The neutral V_{Al} defect (site 3 of 6) in ScInAl6N8 (P3m1, trigonal) (48-atom supercell, referenced to the pure elements) was studied in DFT (r2SCAN), where its E_form equals 9.17 eV.
The neutral Pd_{Ni} defect in SrPdNiZn (R3m, rhombohedral) (32-atom supercell, referenced to the pure elements) was studied in DFT-PBEsol, where its E_form equals -0.78 eV.
Within DFT-PBEsol, the neutral Ga_{Sb} defect in InGaPSb (I212121, orthorhombic) (32-atom supercell, referenced to the pure elements) is found to have an E_form of 1.29 eV.
A neutral Nb vacancy in Nb2Ru (I4/mmm) (27-atom cell, Ru-rich) was studied in DFT-PBEsol, where its E_form equals 1.86 eV.